Computed values

Calculations on RbKGeBr₄ (I4mm, no. 107) with r2SCAN+rVV10 yield a nearest neighbours (Ge–Br) of 2.70 Å, a nearest neighbours (K–Br) of 3.24 Å and a nearest neighbours (Rb–Br) of 3.32 Å.
With DFT-r2SCAN, we obtain for ScGaGe₂ (P4/mmm, no. 123) a nearest neighbours (Ga–Ge) of 2.90 Å and a nearest neighbours (Sc–Ge) of 2.90 Å.
With DFT-r2SCAN, we obtain for CaZrZn (I4/mmm) a nearest neighbours (Zr–Zn) of 2.86 Å and a nearest neighbours (Ca–Zn) of 3.16 Å.
Calculations on CaFe₄Si₆ (I-42m, no. 121) with DFT-r2SCAN yield a nearest neighbours (Fe–Si) of 2.20 Å and a nearest neighbours (Ca–Si) of 2.96 Å.